At the r²SCAN molecular dynamics level, the recoil ejection of Hf from the surface of reconstruction of clean monoclinic HfO2(001) in which 2 Cl were then put in place of O at 2.8 per nm² (kick along the outward normal to the Hf atom, which has 4 Hf-O and 2 Hf-Cl bonds to the surface and lies 3.39 Å below the highest atom, 1.06 nm² cell at 0 K, one trajectory after a recoil of 15.22 eV, the departing fragment being the kicked atoms with any ligands that hung on them, less any that have broken away) (remark: may be off, as the trajectory didn't conserve energy well) shows a kinetic energy of the departing fragment along the normal (at 14.43 fs) of 12.57 eV, a kinetic energy of the departing fragment along the normal (at 27.44 fs) of 8.91 eV, a kinetic energy of the departing fragment along the normal (at 45.32 fs) of 5.72 eV, a kinetic energy of the departing fragment along the normal (at 69.32 fs) of 3.69 eV, a kinetic energy of the departing fragment along the normal (at 96.31 fs) of 2.36 eV and a kinetic energy of the departing fragment along the normal (at 135.31 fs) of 0.88 eV. At the r²SCAN molecular dynamics level, the recoil ejection of Al2Cl5 from the surface of hydroxylated α-Al2O3(0001), with 15.3 bridging OH per nm², then modified (OH replaced by Cl: 15.3 per nm²) (Al2Cl5 launched outward along the surface normal with 3.395 eV, all its atoms at one velocity, 2 Al-Cl surface bonds, Al 1.71 Å below the highest atom, 1.37 nm² cell at 0 K, single run, the outgoing fragment being the kicked atoms with any ligands still hanging on, minus any that broke away) shows a kinetic energy of the departing fragment along the normal (at 266.04 fs) of 1.24 eV, a kinetic energy of the departing fragment along the normal (at 317.03 fs) of 1.13 eV, a kinetic energy of the departing fragment along the normal (at 368.03 fs) of 1.07 eV, a kinetic energy of the departing fragment along the normal (at 425.03 fs) of 0.75 eV, a kinetic energy of the departing fragment along the normal (at 497.03 fs) of 0.47 eV and a kinetic energy of the departing fragment along the normal (at 617.02 fs) of 0.06 eV.